First-principles data

Compound  Symmetry  Case  Functional  Remark  Result
carbon  Fd-3m  Ge at a substitutional site complexed with N at a substitutional site (Ge_C–N_C), charge 0, spin 1/2, about Cs symmetry, nucleus: C with 4 C at 1.53 to 1.55 Å, 2.35 Å from the atom with the most spin  DD-PBE0 on HSE06 geometries  -  isotropic HFCC for ¹³C 22.1 MHz; b(¹³C) (where A∥ = a + 2b) 1.91 MHz; site spin magnetisation (Voronoi-cell integration) 0.019 electrons
4H-silicon carbide  P6_3mc  S atom occupying a C lattice site (S_C), 4H polytype, charge +1, spin 1/2, on the hexagonal site of C, about Cs symmetry, nucleus: C with 4 Si at 1.84 to 1.89 Å, 1.84 Å from the atom with the most spin  r2SCAN on HSE06 geometries  in a test radical the isotropic part was over 25% off the all-electron value  isotropic HFCC for ¹³C 38.8 MHz; b(¹³C) (where A∥ = a + 2b) 0.87 MHz